Computed values

β-Si$_3$N$_4$(0001) covered with NH$_2$ (6.0 nm⁻²) and NH (6.0 nm⁻²), band of the scissor of NH2 bonded to Si (the higher in wavenumber of 2 such; one mode per cell) at the reacting site after the step N-H* + N-Hf(NH2)3* → (N)2Hf(NH2)2* + NH3 (earlier: HfCl4 binds at N-H and loses Cl as HCl, then NH3 replaces the grafted group's Cl with NH2, releasing HCl (three times)), 1.5 nm² cell; DFT (PBEsol) (remark: not checked against measurements; the product may have lower forms; rough, from few k-points); infrared band strength per cell, summed over the two in-plane axes 130 km/mol
H-terminated Si(100)-(2×1) (one H per dimer atom), band of the rock of CH3 bonded to Si (mixed with the antisymmetric Si-C stretch of CH3 bonded to Si; the 3rd highest in wavenumber of 3 such; 2 modes per cell) at the reacting site after the step Si-H* + SiMe3Cl → Si-SiMe3* + HCl, 1.2 nm² cell; r2SCAN+rVV10 (remark: not checked against measurements; the product may have lower forms); out-of-plane IR intensity per cell 0.1 km/mol
(101) surface of α-cristobalite SiO$_2$ with 4.9 Q³ silanols/nm², band of the bend of OH bonded to Si (mixed with the Si-O stretch of OH bonded to Si; motion of the slab's own bonds; the 3rd highest in wavenumber of 3 such; one mode per cell) at the reacting site before the step Mg-O-H* + HfCl4 → Mg-O-HfCl3* + HCl (earlier: MgCp2 binds at O-H and loses Cp as CpH, then H2O replaces the grafted group's Cp with OH, releasing CpH), 1.6 nm² cell; rev-vdW-DF2 (remark: not checked against measurements; other bonds also changed, which the equation doesn't show); out-of-plane IR intensity per cell 2.9 km/mol
clean Mo(110) surface, band of the symmetric stretch of H bonded to Mo and Si (mixed with the antisymmetric stretch of H bonded to Mo and Si; 4 modes per cell) at the reacting site after the step Si2H6 → SiH3* + SiH3*, 1.1 nm² cell; rev-vdW-DF2 (remark: not checked against measurements; the product may have lower forms); out-of-plane IR intensity per cell 34 km/mol
amorphous InGaZnO$_4$ surface with 6.9 OH groups per nm², band of the O-H stretch of hydrogen-bonded OH bonded to Al and In (one mode per cell) at the reacting site before the step O-AlCl2* + H2O → O-AlCl(OH)* + HCl (earlier: AlCl3 monomer binds at O-H and loses Cl as HCl), 1.2 nm² cell; rev-vdW-DF2 (remark: not checked against measurements; one small patch, and a learned potential made the glass); out-of-plane IR intensity per cell 180 km/mol
hydroxylated α-Al$_2$O$_3$(0001) surface with 15.3 bridging OH groups per nm², band of the symmetric Si-C stretch of CH3 bonded to Si (one mode per cell) at the reacting site after the step O-H* + SiMe3Cl → O-SiMe3* + HCl, 1.4 nm² cell; DFT (PBEsol) (remark: not checked against measurements; the product may have lower forms; less sure, as it couples to atoms that were held); out-of-plane IR intensity per cell 30 km/mol
clean Ru(0001) surface, band of the bend of CH bonded to two C and Ru (mixed with the bend of CH bonded to two C; the 3rd highest in wavenumber of 6 such; 2 modes per cell) at the reacting site before the step C5H5* + H* → CpH (earlier: CpH dissociates at a bond to H), 1.0 nm² cell; r2SCAN+rVV10 (remark: not checked against measurements); out-of-plane IR intensity per cell 0.4 km/mol
otherwise H-terminated Ge(110), band of the rock of GeH3 bonded to Ge (2 modes per cell) at the reacting site after the step GeH4(g) → GeH3* + H* (at two bonded surface atoms (bare Ge and bare Ge)), 1.4 nm² cell; rev-vdW-DF2 (remark: not checked against measurements; the product may have lower forms); out-of-plane IR intensity per cell 1.5 km/mol
hydroxylated m-HfO$_2$($\bar{1}$11) (2.3 terminal OH and 2.3 μ-OH per nm²), band of the Hf-O stretch of O bonded to three Hf and Si (one mode per cell) at the reacting site after the step O-H* + SiCl4 → O-SiCl3* + HCl, 1.3 nm² cell; rev-vdW-DF2 (remark: not checked against measurements; the product may have lower forms; less sure, as it couples to atoms that were held); out-of-plane IR intensity per cell 0.1 km/mol
bare Ir(111), band of the bend of IrH bonded to 9 Ir (the higher in wavenumber of 2 such; one mode per cell) at the reacting site before the step Et* + H* → C2H6 (earlier: C2H6 dissociates at a bond to H), 1.0 nm² cell; rev-vdW-DF2 (remark: not checked against measurements); out-of-plane IR intensity per cell 0.0 km/mol